Simulation summary

| compound | space group | system | method | remark | result |
|---|---|---|---|---|---|
| LaNiO3 | R-3c | Bi substituting for Ni, 1 in 8 | r²SCAN | - | density of states within about 0.4 eV of the Fermi level 0.245 states/eV per atom |
| tetragonal RhPt3 | I4/mmm, #139 | rhodium-site iron (Fe_{Rh}), substituted fraction x = 1/8 | mBEEF | - | density of states within about 0.4 eV of the Fermi level 1.360 states/eV per atom; spin polarisation near the Fermi level 2.17 %; net spin moment of the cell 11.71 μB; largest spin moment on one atom 3.537 μB |
| rhombohedral PtTe | R-3m, #166 | platinum-site magnesium (Mg_{Pt}), 12.5% Mg-doped | rVV10 | - | density of states within about 0.4 eV of the Fermi level 0.552 states/eV per atom |
| TiPd4Al3 | R-3m | neutral Al-on-Ti antisite, 32-atom cell | HSE06 | - | density of states within about 0.4 eV of the Fermi level 0.346 states/eV per atom |
| trigonal NbW3Se4Te4 | P3m1, #156 | - | OFR2 | doubtful | density of states within about 0.4 eV of the Fermi level 0.262 states/eV per atom |
| monoclinic Al5P4Sb | C2/m, #12 | - | AM05 | - | density of states within about 0.4 eV of the Fermi level 0.257 states/eV per atom |
| monoclinic VPt3S2Se6 | Pm, #6 | - | LDA | - | density of states within about 0.4 eV of the Fermi level 0.431 states/eV per atom; spin polarisation near the Fermi level 51.79 %; largest spin moment on one atom 1.494 μB |
| monoclinic Hf2Ti3Si4 | P21/c, #14 | silicon-site aluminum (Al_{Si}) (next to 3 Hf, 1 Si and 5 Ti), 12.5% Al-doped | r²SCAN | - | density of states within about 0.4 eV of the Fermi level 0.615 states/eV per atom |